First-principles data

HfRhCuAl [F-43m, cubic], (110) slab, 6.6 Å thick film
functional: optPBE-vdW
remark: doubtful: it includes the strain energy of another functional's geometry
surface energy per unit area: 1.66 J/m²